Simulation summary

When Ni₇Cu₂ (P-31m) is calculated with PET-OMat-S (machine-learned potential), the bulk elastic modulus is 193 GPa.
When C₄H₆N₂S₃ (P2₁/c) is calculated with rVV10, the ΔEf is 0.0 eV per atom.
When SrAuIn₃ (I4mm) is calculated with HSE06, the computed electronic band gap is 0.0 eV.
When In₂GaAlSb₄ (Amm2) is calculated with vdW-DF-C09, the computed electronic band gap is 0.0 eV.
When In₂CaGe (Fm-3m) is calculated with PET-OMAD-S (machine-learned potential), the ΔEf is -0.1 eV per atom.
We ran r2SCAN on Ti₂NbCu₃ (Amm2) and found that its DOS near EF (about ±0.2 eV) is 0.700 states/eV per atom.
We ran r2SCAN on Fe2Co2Ni5Au3 (Cm) and found that its mean atomic volume is 13 Å3/atom.
We ran r2SCAN+rVV10 on ordered SnS₀.₅Te₀.₅ (Amm2) and found that its absorption edge at α = 10 μm⁻¹ is 0.853 eV, its R(589 nm) is 55.30 %, its refractive index at 589 nm is 3.813, its optical constant k at λ = 589 nm is 3.310, its refractive index at 193 nm is 0.972 and its optical constant k at λ = 193 nm is 1.877.